| Formula | Symmetry | Case | Method | Remark | Result |
|---|---|---|---|---|---|
| AgCuInGaTe4 | I-4, tetragonal | mercury on the gallium site, with 12.5% mercury | HSE06 | - | calculated widest gap near the Fermi level 0.992 eV; calculated gap between filled and empty levels 0.000 eV |
| Pt2GeSn | Pmmn, orthorhombic | - | SevenNet-l3i5 (machine-learned potential) | - | lowest optical phonon at the zone centre (negative if imaginary) 40.34 cm⁻¹ |
| SnNi3S2Se2 | C2, monoclinic | neutral sulfur on the tin site, 32-atom supercell | HSE06 | - | density of states within about 0.4 eV of the Fermi level 0.499 states/eV per atom |
| YZn4Ga2 | Cmmm, orthorhombic | - | r2SCAN | - | formation energy -0.34 eV per atom |
| anti-CdI2-type Ti2O | - | nitrogen on the oxygen site, with 5.56% nitrogen | SOGGA | - | density of states within about 0.4 eV of the Fermi level 0.435 states/eV per atom |
| WRh | P4/mmm, tetragonal | - | PET-OMAD-S (machine-learned potential) | - | bulk modulus 274 GPa |
| BaSrMgS2Br2 | Cmcm, orthorhombic | - | AM05 | doubtful | hole mass (harmonic mean over directions) 0.753 m_e |
| CrFCl2 | Immm, orthorhombic | selenium on the chlorine site, 1/16 substitution | rVV10 | - | net spin moment of the cell 1 μB; largest spin moment on one atom 2.451 μB |
| Cd5ZnSe4Te2 | Cm | neutral Se vacancy (site 3 of 4), 36-atom cell, from the pure elements | LDA | doubtful: it includes the strain energy of another functional's geometry | formation energy 3.27 eV |
| MgLaCoAl2 | P4/mmm, tetragonal | neutral aluminum on the lanthanum site, 30-atom simulation cell, with respect to the elemental phases | r2SCAN | - | formation energy 2.69 eV |
| KCu2TaSe4 | Pm | neutral Cu-on-Ta antisite, 32-atom cell, from the pure elements | r2SCAN | - | formation energy 4.68 eV |
| Au2Cu | - | (001) film, about 11 Å thick, with Zn for the outermost Au | r2SCAN | - | calculated band gap 0.00 eV |